First-principles data

When Ti replacing Cu at the Σ5 [001](310) symmetrical tilt boundary of fcc Cu (GB coverage: 1 Ti/(0.20 nm²), loading: tension along the GB normal, T: 0 K, lateral lattice: fixed, bicrystal: 40 sites, min. width: 3.6 Å, GB spacing: 12 Å) is calculated with r2SCAN meta-GGA (remark: not checked against measurements), the relative difference in ideal tensile strength (segregated minus clean boundary) is 16.1 %.